When α-magnesium sesquicarbide (at a pressure of 3 GPa) is calculated with HSE06 hybrid DFT, the calculated band gap is 2.43 eV.

When Bi3SbSeTe5 in #160 (at a pressure of 0.5 GPa) is calculated with r²SCAN+D3(BJ), the volume is 32.8 Å³ per atom.

We ran MACE-MPA-0 (machine-learned potential) on MgZnO2 in #122 and found that its volume is 12.3 Å³ per atom.

When antimony pentaselenide (Sb2Se5) in #12 is calculated with rev-vdW-DF2, the formation energy is -0.08 eV per atom.

We ran r2SCAN meta-GGA on Sr4Ni3P in #25 (in the Sr4Pt3P lattice) and found that its mean distance to the nearest neighbour is 2.652 Å and its mean distance from the Ni site to its first shell of neighbours is 2.817 Å.

When Sc5S6 in C2/m is calculated with DFT (PBEsol), the formation energy is -2.07 eV per atom.

We ran GW (G0W0@PBE) on Ca4MgTe5 in #166 (at a pressure of 1.5 GPa) and found that its calculated band gap is 2.55 eV.

We ran DFT-LDA on A15 Cr3Ru and found that its density of states within about 0.2 eV of the Fermi level is 1.409 states/eV per atom.

When IrNiCu2 in #12 ((100) in-plane biaxial strain of +2%, no out-of-plane cell relaxation) is calculated with PET-OMat-S (machine-learned potential), the energy relative to the unstrained cell is 14.03 meV/atom and the mean in-plane stress, positive in tension is 8.701 GPa.

When titanium diselenide (TiSe2) in #186 (at a pressure of 3 GPa) is calculated with r²SCAN+D3(BJ) (remark: doubtful: the average over energy may be far from the value at the Fermi level itself, and can even change the other way), the density of states within about 0.2 eV of the Fermi level is 0.282 states/eV per atom.

When In3AlP3As in #8 (ε_biax = +1.2% in the (010) plane) is calculated with CHGNet 0.3.0+D3(BJ) (machine-learned potential), the volume is 24.5 Å³ per atom.

When PbTi2SnO6 in #225 is calculated with r2SCAN meta-GGA, the hole mass (harmonic mean over directions) is 0.421 m_e.

We ran r2SCAN meta-GGA on Ba4SbBr5 in #12 and found that its volume is 40.8 Å³ per atom.

We ran r2SCAN meta-GGA on Au2SnSb in #227 and found that its energy relative to the R-3m order is 0.544 meV/atom.

When AgScSiSe4 in #82 is calculated with DFT (PBEsol) (remark: without LO-TO splitting), the highest zone-center phonon is 413 cm⁻¹.

When Sc2PtCu2 in #139 (uniaxial strain ∥ [110]: -2.4%) is calculated with HSE06 hybrid DFT, the calculated band gap is 0.00 eV.